Computed values

We ran PBEsol on the (001) surface of α-Sr2VO4 (I4/mmm) (18.9 Å film) (remark: doubtful: differences from other cells or methods may come from unequal k-meshes, smearings or other settings) and found that its largest single-site spin moment (m$_{max}$) is 0.545 μ_B. We ran optPBE-vdW on a neutral vacant Ba site (Va$_\text{Ba}$) (site 1 of 2) in BaMoO$_{3}$ (P6$_{3}$/mmc, #194) (supercell of 40 atoms) and found that its DOS within ~0.4 eV of E$_{F}$ is 0.391 states/eV per atom. We ran PBEsol on the (010) surface of NbPtSi (Pnma) (3.8 Å film) and found that its DOS within ~0.2 eV of E$_{F}$ is 0.840 states/eV per atom. When TaMo$_{23}$Ir$_{8}$ (I$\bar{4}$m2, #119) is calculated with r2SCAN, the DOS within ~0.4 eV of E$_{F}$ is 1.006 states/eV per atom. We ran PBEsol on an As dopant on a Se site (As$_\text{Se}$) in Sr$_{2}$Mn$_{2}$OSe$_{2}$F$_{2}$ (I4/mmm, #139) (1 of 8 replaced) and found that its energy of substitution is 1.10 eV. We ran LDA on a neutral vacant Ga site (Va$_\text{Ga}$) in YGa$_{2}$AlN$_{4}$ (Pmm2, #25) (supercell of 32 atoms) and found that its M$_{tot}$ per cell is 3 μ_B and its largest single-site spin moment (m$_{max}$) is 0.680 μ_B. We ran PBEsol on a neutral vacant Fe site (Va$_\text{Fe}$) in Fe$_{2}$Zn$_{2}$OTe$_{3}$ (P222$_{1}$, #17) (supercell of 32 atoms) and found that its DOS within ~0.4 eV of E$_{F}$ is 0.702 states/eV per atom, its spin polarization ratio near the Fermi energy is -10.37 %, its M$_{tot}$ per cell is 2.711 μ_B and its largest single-site spin moment (m$_{max}$) is 2.713 μ_B. We ran r2SCAN on a neutral vacant Ge site (Va$_\text{Ge}$) in a sheet of GeSb$_{2}$Te$_{4}$ (supercell of 28 atoms) and found that its computed largest energy gap near the Fermi level is 0.427 eV and its computed ε(lowest unoccupied) − ε(highest occupied) is 0.000 eV. We ran PBEsol on a neutral C vacancy in CsCuC2 (P42/mmc) (32-atom cell) and found that its M$_{tot}$ per cell is 2 μ_B. When LaRuSn$_{3}$ (I4mm, #107) is calculated with PBEsol (remark: without LO-TO splitting), the highest phonon wavenumber at q = 0 (without LO–TO splitting) is 254 cm⁻¹. When the (110) surface of Fe3PtPd2 (Pmmm) (8.7 Å film) is calculated with r2SCAN, the net spin moment is 1.76 μB/atom. When a neutral B interstitial in Rh4Sn3Sb (Pm) (32-atom cell) is calculated with HSE06, the DOS within ~0.4 eV of E$_{F}$ is 0.240 states/eV per atom.